| formula | symmetry | system | method | remark | axial ⁴⁷Ti hyperfine coupling b (A∥ = a + 2b) [MHz] |
|---|---|---|---|---|---|
| wurtzite AlN | No. 186 | C_N–Ti_Al, charge +1, spin 1/2, about C3v symmetry, nucleus: Ti with 3 N at 1.92 Å and 1 C at 1.97 Å, part of the defect, 1.97 Å from the atom with the most spin | DD-PBE0 on HSE06 geometries | transition-metal guests' couplings missed their lab check; the orbital term is left out, and may be large | -7.92 |
| rutile (O2Ti) | - | Mo_Ti center, charge -1, spin 3/2, about D2h symmetry, nucleus: Ti with 6 O at 1.92 to 2.00 Å, 3.56 Å from the atom with the most spin, mean of 4 alike | r²SCAN on HSE06 geometries | hardly checked against measurements for such a metal; the orbital term is left out, and may be large; in a test radical the isotropic part was over 25% off the all-electron value | -0.29 |
| 4H-CSi | - | S_C–Ti_Si, 4H polytype, charge 0, spin 1, on the quasi-cubic site of C and the quasi-cubic site of Si, about C3v symmetry, nucleus: Ti with 4 C at 2.05 to 2.50 Å and 1 S at 2.31 Å, part of the defect and with the most spin | HSE | transition-metal guests' couplings missed their lab check; the orbital term is left out, and may be large | -4.66 |
| zircon-type HfO4Si | - | P_Si–Ti_Hf, charge -1, spin 1, about Cs symmetry, nucleus: Ti with 7 O at 2.13 to 2.46 Å, part of the defect and with the most spin | HSE | transition-metal guests' couplings missed their lab check; the orbital term is left out, and may be large | -5.68 |
| monoclinic HfO2 | No. 14 | F_O–Ti_Hf, charge -1, spin 1, on the O site with 3 Hf at a mean 2.08 Å, about C1 symmetry, nucleus: Ti with 6 O at 2.13 to 2.34 Å and 1 F at 2.22 Å, part of the defect and with the most spin | r²SCAN on HSE06 geometries | transition-metal guests' couplings missed their lab check; the orbital term is left out, and may be large; in a test radical the isotropic part was over 25% off the all-electron value | -2.99 |
| c-BN | - | Ti_B center, charge 0, spin 1/2, about D2d symmetry, nucleus: Ti with 4 N at 1.85 Å, part of the defect and with the most spin | r²SCAN on HSE06 geometries | transition-metal guests' couplings missed their lab check; the orbital term is left out, and may be large; in a test radical the isotropic part was over 25% off the all-electron value | 14.4 |
| Ge-I | - | Ti_i center, at the measured lattice, charge +2, spin 1, about C3v symmetry, nucleus: Ti with 10 Ge at 2.57 to 2.93 Å, part of the defect and with the most spin | HSE | transition-metal guests' couplings missed their lab check; the orbital term is left out, and may be large | 2.80 |